{"compound": "rhombohedral ScSrS2", "space_group": "R-3m, #166", "system": "keeping the CaScS2 lattice", "method": "SCAN", "mean density of states in a window of roughly ±0.2 eV centred on EF [states/eV per atom]": 0.388, "mean magnitude of the group velocity on the Fermi surface [10⁵ m/s]": 5.638}